DFT results

C on Si's site near the interface of SiO2 on the polar faces of 4H-SiC (model 3), 0.8 Å into the 4H-SiC from interface 1, the Si face, (0001), of 4H-SiC against SiO2, at a site bonded to 3 C + 1 O; HSE06 hybrid DFT (remark: one site in one model; its rebonding leaves an atom further out short of a bond; this method missed its lab check); trap energy E_T − E_V for the +2/0 transition, with E_V of 4H-SiC: 0.11 eV; thermodynamic charge-transition level ε(+2/0) below the conduction-band minimum of 4H-SiC: 3.02 eV; +2/0 CTL referenced to the VBM of amorphous SiO₂: 2.63 eV; conduction band minimum of amorphous SiO₂ minus the (+2/0) charge transition level: 4.84 eV
C interstitial near the Al₂O₃/4H-SiC(0001) interface, 3.1 Å into the amorphous Al₂O₃ from interface 1, the Si face, (0001), of 4H-SiC against Al₂O₃, bonded to 1 Al + 2 O at charge +2, bonded to 4 Al at charge -4; TASK (remark: one site in one model; a metastable level in HSE06; includes a wider rearrangement of the stack; the defect moves or rebonds away from this site; its depth differs with its charge; the same calculation in HSE06 missed its lab check); trap energy E_T − E_V for the -2/-3 transition, with E_V of 4H-SiC: 0.85 eV